Computed values

[LAK ΔSCF on r2SCAN geometries] Ga-Zn-O in the amorphous phase (Ga:Zn at. ratio 1:1), Zn atom (neighbours O at 1.98, 1.98, 2.00, 2.15 and 2.25 Å; nearest metal Zn at 2.77 Å), undefected host, quenched structure no. 4 (remark: not checked against measurements; a learned potential made the glass): Zn 2p chemical shift in binding energy, referenced to the average of all Zn sites in the defect-free film = -0.22 eV